Simulation summary

Q: What does transition-state theory on PBEsol with r2SCAN+rVV10's prefactor give for a single Ru adatom at a B step (with a triangular microfacet) of Au(111) (remark: the same calculation in r2SCAN+rVV10 missed its lab check on barriers; the adatom is metastable, as it's lower once it enters or rearranges the surface)?
A: The rate per path of descending the step by a hop (25 °C) is 330 s⁻¹, the rate per path of descending the step by a hop (100 °C) is 31000 s⁻¹, the rate per path of descending the step by a hop (250 °C) is 5.5e+06 s⁻¹ and the rate per path of descending the step by a hop (400 °C) is 9.8e+07 s⁻¹.

Task: estimate the transition-state theory on PBEsol result for a single Au adatom at a triangular-microfacet step edge (B step) on the (0001) face of Ti (remark: the same calculation in r2SCAN+rVV10 missed its lab check on barriers).
Answer: rate per path of descending the step by a hop (25 °C) 0.031 s⁻¹, rate per path of descending the step by a hop (100 °C) 18 s⁻¹, rate per path of descending the step by a hop (250 °C) 24000 s⁻¹ and rate per path of descending the step by a hop (400 °C) 1.3e+06 s⁻¹

Task: estimate the transition-state theory on RPBE with PBEsol's prefactor result for a single In adatom at a triangular-microfacet step edge (B step) on the (111) face of Pd (remark: the same calculation in r2SCAN+rVV10 missed its lab check on barriers; the slab's magnetism may be an artefact).
Answer: rate per path of descending the step by a hop (25 °C) 9e+06 s⁻¹, rate per path of descending the step by a hop (100 °C) 9.9e+07 s⁻¹, rate per path of descending the step by a hop (250 °C) 1.5e+09 s⁻¹ and rate per path of descending the step by a hop (400 °C) 7e+09 s⁻¹

Q: What does transition-state theory on r2SCAN+rVV10 give for the isolated Ti adatom on Re(0001) at an A step (square microfacet) (remark: this method missed its lab check on barriers)?
A: The rate per path of descending the step by a hop (25 °C) is 5.3 s⁻¹, the rate per path of descending the step by a hop (100 °C) is 1200 s⁻¹, the rate per path of descending the step by a hop (250 °C) is 600000 s⁻¹ and the rate per path of descending the step by a hop (400 °C) is 1.9e+07 s⁻¹.

Task: estimate the transition-state theory on RPBE with r2SCAN+rVV10's prefactor result for a single Rh adatom at a triangular-microfacet step edge (B step) on the (111) face of Al (remark: the same calculation in r2SCAN+rVV10 missed its lab check on barriers; the adatom is metastable, as it's lower once it enters or rearranges the surface).
Answer: rate per path of descending the step by a hop (25 °C) 36000 s⁻¹, rate per path of descending the step by a hop (100 °C) 1.4e+06 s⁻¹, rate per path of descending the step by a hop (250 °C) 9.1e+07 s⁻¹ and rate per path of descending the step by a hop (400 °C) 9.2e+08 s⁻¹

Q: What does transition-state theory on RPBE with r2SCAN+rVV10's prefactor give for the isolated Ni adatom on Ir(111) at an A step (square microfacet) (remark: the same calculation in r2SCAN+rVV10 missed its lab check on barriers; functionals disagree on its spin)?
A: The rate per path of descending the step by a hop (25 °C) is 4.3e+06 s⁻¹, the rate per path of descending the step by a hop (100 °C) is 6.4e+07 s⁻¹, the rate per path of descending the step by a hop (250 °C) is 1.4e+09 s⁻¹ and the rate per path of descending the step by a hop (400 °C) is 7.8e+09 s⁻¹.